[LAK on r²SCAN geometries] low-density a-InGaZnO4 model with ρ = 5.24 g·cm⁻³, Ga atom (bonded to 4 O; to 5 O without the defect; 2.60 Å from the defect) at an O vacancy holding one H (charge -1; as H on metal; the missing O was bonded to 1 In, 2 Ga and 1 Zn; nearest metals Zn at 1.6 Å, In at 2.0 Å, Ga at 2.3 Å, In at 3.2 Å and Ga at 3.4 Å) (remark: such values missed their lab check; a learned potential made the glass; it may ionize in a larger cell; metals trap two of the electrons, and in HSE06 such forms are almost never as stable as charge +1; the sign means little, as η is near 1): C_Q(⁷¹Ga) = -20.7 MHz